transition-state theory on r2SCAN+rVV10 run on amorphous InGaZnO4, reaction Zn-O + NH3 → Zn-NH2 + H-O of one molecule with one Zn-O bond, at one 1.95 Å bond picked for a low transition state and for a low product, with the attacked Zn bonded to 4 O, and the leaving O to 2 Zn, 1 Ga and 1 In at angles of 90°, 104° and 157° to the bond (remark: not checked against measurements; a learned potential made the glass; other bonds change too; includes the molecule's move from another atom, where it may react more easily; rough, as the saddle's unstable mode wasn't resolved; the attacked bond doesn't fully break; a higher saddle may lie on the way; no tunnelling or back reaction) finished: log10 of the pre-exponential factor in s⁻¹ at 25 °C, including the zero-point contribution = 13.6, log10 of the pre-exponential factor in s⁻¹ at 400 °C, including the zero-point contribution = 13.2, log10 of the pre-exponential factor in s⁻¹ at 900 °C, including the zero-point contribution = 13.2
LAK on r2SCAN geometries run on amorphous gallium zinc oxide with an atomic Ga:Zn ratio of 1:5, Ga atom (bonded to 4 O; 3.33 Å from the defect) at interstitial H (charge -1; as a hydroxyl; nearest metals Zn at 2.3 Å, Zn at 2.4 Å, Zn at 2.5 Å, Ga at 2.5 Å and Zn at 2.7 Å) (remark: such values missed their lab check; a learned potential made the glass; metals trap two of the electrons, and in HSE06 such forms are almost never as stable as charge +1; includes a lasting rearrangement of the glass) finished: ⁷¹Ga quadrupolar coupling constant C_Q = -16.5 MHz
PBEsol on HSE06 geometries run on sapphire (aluminum oxide), Y_Al-O_i pair, charge -1, spin 1/2, about C1 symmetry, nucleus: Al with 6 O at 1.84 to 2.02 Å, 1.84 Å from the atom with the most spin (remark: this charge is never the stable one) finished: e²qQ/h of ²⁷Al = -5.06 MHz, ∫(ρ↑ − ρ↓) dV over the atom's Voronoi cell = -0.004 electrons
rev-vdW-DF2 on r2SCAN+rVV10 geometries run on non-crystalline ZrO2, reaction Zr-O + H2S → Zr-SH + H-O of one molecule with one Zr-O bond, at one 2.23 Å bond picked for a low transition state, with the attacked Zr bonded to 6 O, and the leaving O to 4 Zr at angles of 96°, 100° and 121° to the bond (remark: not checked against measurements; a learned potential made the glass; other bonds change too; the search is unsure in glasses with a metal) finished: pre-reactive complex energy relative to the separated reactants (free molecule and empty glass) = 0.89 eV
DFT-PBEsol run on Mg-Hf co-doped h-BN-like GaN (8.33% Mg, 8.33% Hf of cation sites), constrained to be planar, clamped to the wurtzite phase's (0001) plane at -2% biaxial strain, one quasi-random Ga40Mg4Hf4N48 cell (remark: not checked against measurements) finished: total energy difference with respect to the wurtzite-phase film = 523.7 meV per formula unit
PBEsol ΔSCF on r2SCAN geometries run on amorphous SiO2 between W(110) electrodes with 1.8 more O per nm², O atom (bonded to 1 Si at 1.60 Å and 1 Al at 1.72 Å with an angle of 123°; bonded to the added Al; 4.2 Å into the amorphous SiO2 from the electrode's outer plane) at Al on Si's site (3.0 Å into the amorphous SiO2 from the electrode's outer plane) in a stack (remark: atoms' shifts narrowly missed their lab check; one small model of the interface; the stack has a lower, rebuilt form; includes a wider rearrangement of the stack; the oxide's binding energies are probably too high) finished: Fermi-level-referenced O 1s binding energy (calibrated with one measured line) = 531.41 eV
DFT (LDA) run on Mg:HfO2 in the antipolar Pbca phase, 6.25 cation% Mg, with compensating V_O on 3.12% of O sites, clamped to the polar phase's (111) plane at +2% biaxial strain, in its own lowest orientation, one quasi-random Hf30Mg2O62 cell (remark: not checked against measurements) finished: shortest edge length of the pseudo-cubic unit cell = 5.023 Å, intermediate-length cell edge in the pseudocubic setting = 5.038 Å, max(a_pc, b_pc, c_pc) = 5.202 Å
DFT-r2SCAN run on •As≡Ga3 dangling bond with an added F, near the interface of HfO2 on GaAs(110), 1.1 Å into the GaAs from interface 2, the lower (110) face of GaAs against HfO2 (remark: one site in one model; the site was built around H, so may be tight; a lower structure may be missing; the passivant doesn't stay bonded at the defect; the defect moves or rebonds away from this site; its depth differs with its charge; not checked against measurements) finished: passivation reaction energy E_r (products minus reactants) using F2 molecules as the reference, with the Fermi level halfway between the GaAs band edges = -4.48 eV, HF-based passivation reaction energy with 1/2 H2 by-product (negative if exothermic), Fermi energy at mid-gap of GaAs = -1.66 eV
RPBE//rev-vdW-DF2 run on Cl adatom on Al-terminated RuAl(100) at an Cl precoverage of 5.6 nm⁻², 1.07 nm² cell (remark: the same calculation in rev-vdW-DF2 missed its lab check on clean surfaces; the search may have missed a lower arrangement of the layer) finished: adsorption energy, with more negative values meaning stronger binding = -3.21 eV, change in adsorption energy relative to the clean surface (positive = weaker binding) = 0.71 eV
DFT-HSE06 run on monoclinic hafnia, Hf-site vanadium, charge -1, spin 1, about C1 symmetry, nucleus: Hf with 7 O at 2.04 to 2.25 Å, 3.4 Å from the atom with the most spin finished: ∫(ρ↑ − ρ↓) dV over the atom's Voronoi cell = 0.001 electrons
rev-vdW-DF2 run on SiH2CH3 on Si-terminated NiSi2(111) with 15.6 Ni atoms per nm² preadsorbed, 1.15 nm² cell finished: Bader charge on the adsorbate (net) = 0.13 e, ΔΦ (after minus before adsorption) = -0.45 eV, highest harmonic vibrational frequency of the adsorbate = 3037 cm^-1
DFT-HSE06 run on defect complex of C_O and H near the interface of amorphous Al2O3 on amorphous InGaZn4O7, 0.3 Å into the amorphous Al2O3 from interface 1 (remark: one site in one model; includes a wider rearrangement of the stack; its depth differs with its charge; the passivant doesn't stay bonded at the defect; a nearby site is lower; a lower state of another sort isn't counted; an unsure charge correction; not checked against measurements) finished: binding energy of H relative to a free H atom (positive if bound), Fermi level at the VBM of amorphous InGaZn4O7 = 4.84 eV, energy released on binding a free H atom, with the Fermi level at mid-gap of amorphous InGaZn4O7 = 3.60 eV
BEEF-vdW on rev-vdW-DF2 geometries run on pristine (111) facet of Ir, ordered monolayer of the carboxylic acid C13H26O2 (R-COOH → RCOO* + ½ H2, R = dodecyl), 3.93 molecules per nm², 1 per cell (remark: not checked against measurements) finished: surface work function prior to functionalisation = 5.71 eV
DD-PBE0 on HSE06 geometries run on hafnium silicate (HfSiO4) [I4_1/amd], Si_Hf-H_i pair, charge +2, spin 1/2, about C1 symmetry, nucleus: O with 1 Si at 1.61 Å and 2 Hf at 2.11 to 2.26 Å, 2.61 Å from the atom with the most spin finished: isotropic hyperfine parameter a for ¹⁷O = -2.74 MHz, anisotropic ¹⁷O hyperfine coupling constant b (A∥ = a + 2b) = -7.46 MHz, ¹⁷O quadrupole coupling constant = -2.32 MHz, ∫(ρ↑ − ρ↓) dV over the atom's Voronoi cell = 0.040 electrons
RPBE//rev-vdW-DF2 run on reaction Mo(CH2CHCH2)Cp(CO)2* + O* → Mo(CH2CHCH2)(CO)2* + cyclo[CH(O)CHCHCHCH]* on Mo(110) precovered with 4.6 O per nm², 1.75 nm² cell (remark: the barrier may be too low, as DFT didn't follow the whole path; DFT didn't follow the whole path) finished: ΔE‡ from the separately adsorbed reactants = 3.70 eV
RPBE//rev-vdW-DF2 run on SiH2I2(ads) → SiHI2(ads) + H(ads) on Si-terminated PtSi(011), axes b < a < c, at an Cl precoverage of 6.3 nm⁻², 1.58 nm² cell (remark: the surface itself rearranges; the reactant is unbound in this method, so this means little) finished: forward barrier E_a,fwd, referenced to the adsorbed reactant = 2.62 eV
rev-vdW-DF2 run on bare hexagonal La2O3(0001), ordered monolayer of C6H6O (R-OH → RO* + H*, R = phenyl, H* on a surface anion) (remark: not checked against measurements; a small difference, which magnifies errors; at one density or more, includes a rearrangement of the surface) finished: reaction energy per additional molecule as coverage goes from 2.99 to 3.74 nm⁻² (negative if favourable) = -2.2 eV, reaction energy per additional molecule as coverage goes from 3.74 to 4.99 nm⁻² (negative if favourable) = -1.2 eV
RPBE on rescaled r2SCAN geometries run on Al3Ir [P6_3/mmc], unsupported Ø 0.46 nm nanowire with [10-10] axial orientation, made, 8 atoms per repeat, as Al6Ir2 (remark: partly reconstructed from the ideal cut) finished: maximum atomic magnetic moment = 0.07 Bohr magnetons, minimum local magnetic moment (negative if antiparallel to the largest) = 0.04 Bohr magnetons, sum of local magnetic moments per 8-atom cell = 0.38 Bohr magnetons
PBEsol on HSE06 geometries run on rutile tin dioxide, Ru_Sn, charge +1, spin 3/2, about D2h symmetry, nucleus: O with 1 Ru at 1.95 Å and 2 Sn at 2.11 to 2.13 Å, 1.95 Å from the atom with the most spin, mean of 4 alike finished: isotropic hyperfine parameter a for ¹⁷O = -2.03 MHz, anisotropic ¹⁷O hyperfine coupling constant b (A∥ = a + 2b) = -5.36 MHz, ¹⁷O quadrupole coupling constant = 5.61 MHz, ∫(ρ↑ − ρ↓) dV over the atom's Voronoi cell = 0.157 electrons
DFT-HSE06 run on Aurivillius-phase strontium bismuth tantalate [Cmc2_1], Mo_Ta finished: emission FWHM at 300 K for hole capture in charge state 0 = 0.71 eV
r2SCAN+rVV10 run on non-crystalline Ta2O5, reaction Ta-O + HCl → Ta-Cl + H-O of one molecule with one Ta-O bond, at one 2.01 Å bond picked for a low transition state, with the attacked Ta bonded to 5 O, and the leaving O to 3 Ta at angles of 100° and 141° to the bond, with the molecule beside it, before it reacts (remark: a learned potential made the glass) finished: Bader atomic charge Q of the attacked tantalum centre = 2.92 e, Bader charge q(O) of the leaving atom = -1.26 e, Bader charge of the chlorine from the molecule = -0.32 e, QTAIM charge of the transferred H atom = 0.35 e
DFT-PBEsol run on low-cristobalite SiO2(101) (single-silanol coverage: 4.9 nm⁻²), band of the O-H stretch of hydrogen-bonded OH bonded to Si (one mode per cell) at the reacting site after the step O-HfI3* + H2S → O-HfI2(SH)* + HI (earlier: HfI4 binds at O-H and loses I as HI), 1.6 nm² cell (remark: not checked against measurements; the product may have lower forms; rough, from few k-points) finished: sum of the two in-plane components of the infrared intensity per cell = 1400 km/mol
DFT-r2SCAN run on amorphous In-Ga-Zn-O (In:Ga:Zn = 3:1:1), Ga atom (bonded to 4 O; 3.29 Å from the defect) at an O vacancy (charge +2; the missing O was bonded to 2 In and 1 Ga; nearest metals Ga at 1.7 Å, In at 2.1 Å, In at 2.3 Å, In at 3.2 Å and Ga at 3.3 Å) (remark: not checked against measurements; a learned potential made the glass; without the cell's charged background, about 0.2 eV higher per unit of positive charge; with the core hole its sign may differ) finished: initial-state gallium 1s core-electron binding energy minus its mean value in the film without defects = 0.51 eV, defect-induced initial-state shift in the Ga 1s binding energy of the same atom = -0.07 eV
HSE06-D3(BJ)//r2SCAN+rVV10 run on bare Cu2O(111), reaction TiCl4 → TiCl3* + Cl* (dissociative adsorption), 1.24 nm² cell (remark: not checked against measurements; includes a rearrangement of the surface; other bonds change too) finished: reactant adsorption energy (negative if bound) = -3.49 eV